With r²SCAN+rVV10, we obtain for rhombohedral Pt3IrAl4 in R3, No. 146 (under uniaxial strain of +1% in the [0001] direction) a cell volume per atom of 14 Å3/atom.

Calculations on rock-salt CdS in Fm-3m with DFT (PBE) yield a relative energy vs. the sphalerite-type polymorph of 139.7 meV/atom.

Calculations on tetragonal PbPdF4 in I4/mcm, No. 140 with r²SCAN0 yield a calculated min. direct gap of 4.318 eV.

With DFT-LDA, we obtain for monoclinic ordered GeS0.25Se0.5Te0.25 in Pm, No. 6 (under uniaxial strain of -0.75% in the [100] direction) a calculated energy band gap of 0.7 eV.

When TiO2 (rutile, P42/mnm) is measured, the highest zone-centre phonon is 826 cm⁻¹ (single crystal, B2g mode). Calculations on cubic titanium(IV) oxide (TiO2) in Fd-3m, No. 227 with DFT-LDA (remark: without LO-TO splitting) yield a maximum zone-center phonon frequency (no LO-TO splitting) of 1011 1/cm.

Calculations on monoclinic GaAl5N3P3 in Cm, No. 8 (-1% (001) biaxial strain) with DFT (PBEsol) yield a hole effective mass (harmonic mean over directions) of 0.431 m₀, a strain energy per atom of 1.546 meV/atom and a mean biaxial stress (tension positive) of -1.588 GPa.

Calculations on rhombohedral NaV4BiO8 in R3m, No. 160 with DFT (PBE) (remark: doubtful) yield an E_form of -1.9 eV per atom.

With r2SCAN meta-GGA, we obtain for Nb2CuAl in Pmmm (+1% biaxial strain in the (001) plane) a first-shell Al bond distance (max.) of 2.859 Å and a relative change in the (001) interplanar spacing of -0.902 %.

Calculations on orthorhombic TiPd martensite (uniaxial [010] strain of +4.5%, laterally clamped) with DFT (PBE) (remark: without LO-TO splitting) yield a maximum zone-center phonon frequency (no LO-TO splitting) of 204 1/cm.

With HSE06@PBE, we obtain for tetragonal SnZnO2 in P4mm, No. 99 (at 1.5 GPa) a calculated energy band gap of 1.8 eV.

With DFT (PBE), we obtain for monoclinic ordered Mg0.75Zn0.25O in C2/m, No. 12 (C2/m ordering, 46% unlike pairs) a calculated density of 4.311 g/cc, a ⟨d_NN⟩ of 2.125 Å, a lattice constant a of 10.46 Å, a unit-cell edge length b of 6.039 Å, a lattice parameter c of 5.232 Å and a conventional-cell β of 109.4 degrees.

With WC, we obtain for tetragonal PdNiV in P4/nmm, No. 129 a total magnetic moment per atom of 0.3 Bohr magnetons per atom.

Calculations on rhombohedral KYO2 in R-3m, No. 166 with DFT (PBE) yield a cell volume per atom of 16 Å3/atom.

With PBE0@PBE, we obtain for orthorhombic AlB5N6 in Amm2, No. 38 (at 4 GPa) a calculated min. direct gap of 5.415 eV.

Calculations on trigonal TiCoNi2Al2 in P3m1, No. 156 (+1% (0001) biaxial strain) with DFT (PBEsol) yield a cell volume per atom of 12 Å3/atom.

Calculations on trigonal MnBSbO5 in P3_121, No. 152 with r2SCAN meta-GGA yield a total magnetic moment per atom of 0.2 Bohr magnetons per atom.